Simulation summary

When a (001)-oriented surface of orthorhombic perovskite BaS3Zr (thickness t = 10.5 Å) is calculated with PBE (remark: doubtful: a label or description may not fit the structure that was computed), the conduction band minimum below the vacuum level is 4.75 eV.
We ran PBEsol on a (110)-oriented surface of CoNbO4 (C2/m) (thickness t = 7.2 Å) and found that its conduction band minimum below the vacuum level is 5.52 eV.
When a (100)-oriented surface of GeO4Sn (Cmmm) (thickness t = 13.1 Å) is calculated with PBE0@PBE, the conduction band minimum below the vacuum level is 6.90 eV.
When a (10-10)-oriented surface of Bi2Li3Y (P-3m1) (thickness t = 8.1 Å) is calculated with PBEsol, the conduction band minimum below the vacuum level is 3.38 eV.
We ran rev-vdW-DF2 on a nanosheet of Ge2SSe (remark: doubtful: the k-points may have missed a band edge, or a crossing of bands) and found that its conduction band minimum below the vacuum level is 3.43 eV.
We ran HSE06 on a (010)-oriented surface of monoclinic C2Ca-II (thickness t = 8.2 Å) and found that its conduction band minimum below the vacuum level is 2.78 eV.
We ran PBE on a (11-20)-oriented surface of AsGa3PSb (P3m1) (thickness t = 4.1 Å) and found that its conduction band minimum below the vacuum level is 3.49 eV.
When a nanosheet of Sb2Se2Te (R-3m) (1-layer) is calculated with LDA, the conduction band minimum below the vacuum level is 4.93 eV.
When a (110)-oriented surface of In2STe (Pmn21) (thickness t = 7.8 Å) is calculated with PBEsol, the conduction band minimum below the vacuum level is 4.69 eV.
When a (100)-oriented surface of anti-Ruddlesden-Popper OSb2Sr4 (I4/mmm) (thickness t = 9.9 Å) is calculated with PBE+D4, the conduction band minimum below the vacuum level is 2.27 eV.
When a sheet of MoSSe (Cm) (2 layers) is calculated with rSCAN (remark: doubtful), the conduction band minimum below the vacuum level is 4.07 eV.
When the (001) surface of CsGaS2-mC16 (C2/c) (11.0 Å film) is calculated with PBE+D3, the conduction band minimum below the vacuum level is 2.48 eV.
When a nanosheet of BrIPb (R3m) (1-layer) is calculated with vdW-DF-cx (remark: doubtful), the conduction band minimum below the vacuum level is 3.53 eV.
When a nanosheet of Al2H8Mg is calculated with SCAN, the conduction band minimum below the vacuum level is 2.88 eV.
We ran PBEsol+D3(BJ) on a (001)-oriented surface of rutile-type H2Mg (thickness t = 13.5 Å) and found that its conduction band minimum below the vacuum level is 2.12 eV.
We ran r2SCAN+D4 on a (11-20)-oriented surface of Ga2O3 (R-3) (thickness t = 7.6 Å) and found that its conduction band minimum below the vacuum level is 5.22 eV. Measurements on Ga2O3 (C2/m) find an electron affinity of 4 eV.
When the (11-20) surface of ScAlO3 (R3c) (10.2 Å film) is calculated with PBE, the conduction band minimum below the vacuum level is 2.80 eV.
We ran PBE on a nanosheet of GeS and found that its conduction band minimum below the vacuum level is 3.32 eV.
We ran LDA on the (010) surface of TiSnO4 (Cmmm) (6.7 Å film) and found that its conduction band minimum below the vacuum level is 5.38 eV.
When a sheet of GeSb2Te4 (R3m) (2 layers) is calculated with LAK (remark: doubtful), the conduction band minimum below the vacuum level is 4.02 eV.
We ran HSE06 on a (100)-oriented surface of HfSe4Zr (I-4m2) (thickness t = 7.9 Å) (remark: doubtful: the cell's symmetry or starting geometry may have kept it from a lower structure) and found that its conduction band minimum below the vacuum level is 4.79 eV.
We ran PBEsol on a (100)-oriented surface of In2SSe (Pmn21) (thickness t = 6.0 Å) and found that its conduction band minimum below the vacuum level is 4.74 eV.
We ran PBE+D3 on a sheet of AgInI4 (P2/m) (2 layers) and found that its conduction band minimum below the vacuum level is 5.02 eV.
When a (11-20)-oriented surface of F4LaRb (R-3m) (thickness t = 4.2 Å) is calculated with PBEsol+D3(BJ), the conduction band minimum below the vacuum level is 0.62 eV.